r2SCAN meta-GGA gives LiBa$_2$RuO$_6$ (Fm$\bar{3}$m, No. 225) a mass per unit volume of 6.085 g/cm^3, a mean nearest-neighbour distance of 2.104 Å, a length of lattice vector a of 8.054 Å and a Ba-site bond length averaged over the 12 nearest neighbours of 2.851 Å.
rev-vdW-DF2 gives Ta$_4$IrCu$_3$ (Pmmm, No. 47) ([010] axis strained by +2.25%, remaining dimensions unchanged) a calculated bandgap of 0.00 eV.
r2SCAN meta-GGA predicts that NiGeO$_3$ (R32, No. 155) (R32 atomic arrangement with 88% mixed pairs) (remark: not the ground state) has a hole conductivity effective mass (directional harmonic mean) of 1.982 mₑ, a maximum local spin moment of 1.662 Bohr magnetons and a configurational energy relative to the ordered R$\bar{3}$ structure containing 25% unlike pairs of 62.82 meV atom⁻¹.
r2SCAN meta-GGA gives Ti$_2$V$_2$Si$_2$C (Cm, No. 8) (at p = 6 GPa) a longest center-to-vertex distance in the Si coordination polyhedron of 3.069 Å and a relative volume change of -3.715 %.
mBEEF predicts that BaSrIrO4 (Cmmm) (remark: doubtful: it includes the strain energy of another functional's geometry) has a configurational energy (Cmcm ordering taken as zero) of -5.367 meV atom⁻¹.
rVV10 predicts that C$_{32}$H$_{34}$N$_2$O$_2$S$_2$ (P$\bar{1}$, No. 2) (at p = 3 GPa) (remark: doubtful) has a hole conductivity effective mass (directional harmonic mean) of 7.001 mₑ.
evGW@r2SCAN gives LiScPb2O6 (R3) a calculated bandgap of 2.40 eV.
rev-vdW-DF2 gives ordered Mo$_{0.5}$W$_{0.5}$Al$_3$ (C2/m, No. 12) a near-Fermi-level density of states (DOS, window half-width ≈ 0.2 eV) of 0.606 states/eV per atom, a spin polarisation near the Fermi level of 0.25 % and a maximum local spin moment of 0.356 Bohr magnetons.
r2SCAN meta-GGA gives AgInSb (I4mm) an average volume per atom of 23.8 Å³ per atom.
SevenNet-l3i5 (machine-learned potential) predicts that Co$_2$PtPd (P4/mmm, No. 123) (+1% [001] uniaxial strain) has a tension-positive uniaxial stress of 1.813 GPa.
HSE06 hybrid DFT gives CoPdNi4 (C2/m) (remark: doubtful: it includes the strain energy of another functional's geometry) a formation energy of -0.14 eV/atom.
DFT (PBEsol) gives MnHfF$_6$ (Fm$\bar{3}$m, No. 225) (uudd state) a total magnetic moment per atom of 0.00 μB/atom.